DFT results

1. InGaZnO4 in the amorphous phase, O atom (bonded to 2 Ga and 1 Zn; 3.94 Å from the defect) at interstitial H (charge -1; as a hydroxyl; nearest metals Ga at 2.4 Å, In at 2.5 Å, In at 2.7 Å, In at 2.9 Å and In at 3.1 Å): HSE06 on r2SCAN geometries (remark: such values missed their lab check; a learned potential made the glass; metals trap two of the electrons, and in HSE06 such forms are almost never as stable as charge +1; includes a lasting rearrangement of the glass) NQCC C_Q for ¹⁷O 5.72 MHz